{"compound": "HCHO on PF3-precovered Ir(111) (2.9 PF3/nm²)", "system": "surface cell area 1.03 nm²", "method": "rev-vdW-DF2", "q_ads (Bader) [e]": -0.45, "work function change upon adsorption, ΔΦ [eV]": -0.17, "wavenumber of the stiffest harmonic adsorbate mode [cm^-1]": 2997}
{"compound": "solid C15H30N3S6Sb (SMILES CCN(CC)C(=S)[S][Sb]([S]C(=S)N(CC)CC)[S]C(=S)N(CC)CC)", "system": "type: molecular crystal, space group: P21/c, Z (primitive): 4, model: ordered (actual crystal disordered)", "method": "r2SCAN-D4//rev-vdW-DF2", "remark": "the same calculation in rev-vdW-DF2 missed its lab check on differences between like compounds; melting and decomposition are ignored; a very soft mode may overstate the entropy and pressure", "log10 VP (Pa, 25 °C)": -10.4, "log10 VP (Pa, 275 °C)": 3.4, "log10 VP (Pa, 325 °C)": 4.8, "log10 VP (Pa, 375 °C)": 5.9, "T_sub at a vapor pressure of 1 Torr [K]": 507}
{"compound": "isolated Sn adatom at the A step of stepped Hf(0001) (square microfacet)", "method": "transition-state theory on PBEsol", "remark": "the same calculation in r2SCAN+rVV10 missed its lab check on barriers", "ledge-diffusion hop rate per path along the step bottom at 25 °C [s⁻¹]": 5.8e+06, "ledge-diffusion hop rate per path along the step bottom at 100 °C [s⁻¹]": 7.5e+07, "ledge-diffusion hop rate per path along the step bottom at 250 °C [s⁻¹]": 1.4e+09, "ledge-diffusion hop rate per path along the step bottom at 400 °C [s⁻¹]": 6.9e+09}
{"compound": "elementary step MoOCl4* → MoOCl3* + Cl* on tetragonal MoSi2(112) (Si termination) with CH3 pre-adsorbed at 6.5 per nm²", "system": "surface cell area 1.24 nm²", "method": "RPBE//rev-vdW-DF2", "remark": "the layer has a lower arrangement that the search missed; the barrier may be too high, as the path starts above the reactants' lowest state; the surface itself rearranges; the layer rearranges into a higher form than its reference, and a lower one may exist; may include a further rebuilding of the surface", "ΔEa,app (covered − clean), with gas-phase reference states [eV]": 3.81}
{"compound": "amorphous phase of LaAlO3", "system": "one H2O molecule, most favorable site in one cell, center to nearest glass atom 2.41 Å before insertion, shortest contact after insertion 1.53 Å for H–O, no thermal motion", "method": "r2SCAN+rVV10", "remark": "a learned potential made the glass; for the intact gas, which may also react with the glass", "7th highest harmonic frequency of the guest (host atoms fixed) [cm^-1]": 320, "8th highest harmonic frequency of the guest (host atoms fixed) [cm^-1]": 290, "9th highest harmonic frequency of the guest (host atoms fixed) [cm^-1]": 210}
{"compound": "hydrogen interstitial defect in amorphous In-Sn-Zn oxide of metal composition In:Sn:Zn = 1:1:1", "system": "sample #6 (150 atoms), Fermi level at the CBM, relative to ½H2", "method": "r2SCAN meta-GGA", "remark": "a learned potential made the glass; the activation energy is too high, to judge by measurements on In-Ga-Zn oxides", "formation plus migration energy for long-range diffusion, from the lowest-energy site, charge state +1 [eV]": -0.11}
{"compound": "HfO2 on Si(001)", "system": "Hf atom (bonded to 6 O at 2.00 to 2.31 Å and 1 F at 2.66 Å; bonded to the added F; 3.1 Å into the amorphous HfO2 from the interface) at an O vacancy with added F (charge +1; 0.5 Å into the amorphous HfO2 from the interface) in a stack", "method": "PBEsol ΔSCF on HSE06 geometries", "remark": "atoms' shifts narrowly missed their lab check; one small model of the interface; a final state kept from drawing electrons into an empty level; the frozen core made Hf's shifts 21% too large in test molecules", "ΔEB(Hf 4f) referenced to the average line position inside the a-HfO2 layer without the defect [eV]": 0.08, "initial-state part of ΔEB(Hf 4f) w.r.t. the mean EB of interior sites in amorphous HfO2 with the defect absent [eV]": 0.10, "core-hole relaxation contribution to the Hf 4f chemical shift vs. the defect-free a-HfO2 interior average [eV]": -0.02}
{"compound": "H-containing amorphous SiBCN (8 at.% H, simulated as Si28B24N54C8H10)", "system": "reaction B-C + CH3OH → B-OCH3 + H-C of one molecule with one B-C bond, at one 1.42 Å bond picked for a low product, with the attacked B bonded to 1 N and 1 C, and the leaving C to 1 B and 2 Si at angles of 117° and 125° to the bond", "method": "PBE0-D3(BJ) on r2SCAN+rVV10 geometries", "remark": "the glass is a bond-switching model; this glass's gap and easiest reactions may be those of defects", "calculated supercell bandgap at the Γ point prior to insertion of the molecule [eV]": 4.09}
{"compound": "the gas-phase dissociative ionization e⁻ + TeMe(OSiMe3) → TeMe⁺ + OSiMe3 + 2 e⁻", "method": "r2SCAN-D4//ωB97X-D3(BJ)", "remark": "not checked against measurements", "Eth (thermochemical, 0 K) [eV]": 10.89}
{"compound": "amorphous Ga-Zn oxide (Ga:Zn = 1:1)", "system": "Zn atom (with a share of the trapped electrons; neighbours O at 1.88, 2.09 and 2.23 Å; nearest metal Ga at 2.34 Å; 1.87 Å from the defect) at an O vacancy (charge 0; the missing O was bonded to 2 Ga and 1 Zn; nearest metals Ga at 1.4 Å, Zn at 1.9 Å, Ga at 2.0 Å, Ga at 3.3 Å and Ga at 3.4 Å)", "method": "LAK ΔSCF on r2SCAN geometries", "remark": "not checked against measurements; a learned potential made the glass", "core-electron binding energy shift ΔCEBE of Zn 2p from the Zn mean in the defect-free film [eV]": -0.42}
{"compound": "adsorbed Au monomer at a type-B step (triangular microfacet) on Rh(111)", "method": "r2SCAN+rVV10", "remark": "this method missed its lab check on barriers; the slab's magnetism may be an artefact", "upper-terrace surface diffusion activation energy, hop mechanism [eV]": 0.136, "Ea for hopping along the step foot [eV]": 0.546, "step-descent barrier by hopping, from the upper step edge [eV]": 0.434, "Schwoebel barrier for hopping over the step edge (descent saddle less terrace saddle) [eV]": 0.307, "step-down diffusion barrier via atomic exchange, relative to the upper-edge site [eV]": 0.685, "ES barrier for descent by exchange, E_saddle(step) − E_saddle(terrace) [eV]": 0.558}
{"compound": "rutile germania", "system": "Si_Ge–v_Ge complex, charge -2, spin 1, about C1 symmetry, nucleus: Ge with 6 O at 1.85 to 1.91 Å, 1.91 Å from the atom with the most spin", "method": "DD-PBE0 on HSE06 geometries", "⁷³Ge quadrupolar coupling constant [MHz]": 14.0, "Voronoi atomic spin population ρ [electrons]": -0.008}
{"compound": "tetragonal silica", "space_group": "No. 136", "system": "rutile-type structure, uniaxial tension along [100], other stresses relaxed", "method": "r2SCAN meta-GGA", "effective elastic modulus of the slowest sound wave at tensile strain ε = 10% [GPa]": 117.7}
{"compound": "ZrO2 (Pca2₁)", "system": "biaxial strain +3% in the (101) film plane, domain-wall-free switching along the path that swaps polar and spacer layers", "method": "DFT-LDA", "remark": "not checked against measurements", "polarization reversal barrier [meV per formula unit]": 11.7, "spontaneous polarization Ps (half the switched charge along c) [μC/cm²]": 46.7}
{"compound": "the gas-phase abstraction Al(C2H5)3 + CF3 → Al(C2H4)(C2H5)2 + CHF3", "method": "ωB97X-D3(BJ)", "first product's Hirshfeld charge on aluminum [e]": 0.48, "length of the newly formed C–H bond in the second product [Å]": 1.10, "Mayer bond order (MBO) of the newly formed C–H bond in the second product": 0.99, "partial atomic charge of carbon in the second product (Hirshfeld method) [e]": 0.21}
{"compound": "AsH3 adsorbed on bare Si0.5Ge0.5(100), with buckled dimers (p(2×2))", "system": "coverage 0.82 per nm², intact", "method": "ωB97M-V//r2SCAN+rVV10", "remark": "the same calculation in r2SCAN+rVV10 missed its lab check; one random arrangement of the alloy; at best metastable, as a reacted form is lower in r2SCAN+rVV10", "adsorption energy, defined as E(adsorbate/surface) − E(surface) − E(free adsorbate) [eV]": -1.01}